{"formula": "Rb2NaCaF6", "sg": "Fm-3m", "case": "at 12 GPa", "xc": "SCAN+rVV10", "average volume per atom [Å3/atom]": 14.0}
{"formula": "V6SnGe", "sg": "Pm-3", "xc": "DFT-r2SCAN", "average volume per atom [Å3/atom]": 14.2}